Task: estimate the WC result for KBiO2 [R-3m].
Answer: ΔH_f -1.42 eV atom⁻¹

Task: estimate the PBEsol result for NaVO2 [R-3m] (-1.5% biaxial strain in the (001) plane) (remark: not the ground state).
Answer: total magnetic moment per atom 0.46 μB per atom